First-principles data

When FeSbV (P6$_{3}$/mmc) (ε_[1$\bar{1}$00] = +3%, uniaxial) is calculated with optB86b-vdW (remark: doubtful), the net moment is 0.00 μB per atom.